Calculated properties

PBEsol0 predicts that the scandium yttrium aluminum oxide ScYAl$_{2}$O$_{6}$ in P-3m1, #164 (-1% (0001) biaxial strain) has a computed E$_{g}$ (direct) of 6.518 eV.